Formula  Symmetry  Functional  Remark  Energy of mixing from Fe5Co4Ni and Ru5Co4Ni in the P4/m structure [meV/atom]
Fe2Ru3Co4Ni  Pm  BLYP  doubtful: it includes the strain energy of another functional's geometry  69.73
tetragonal FeRu₄Co₄Ni  P4/m, no. 83  TM  doubtful: it includes the strain energy of another functional's geometry  64.77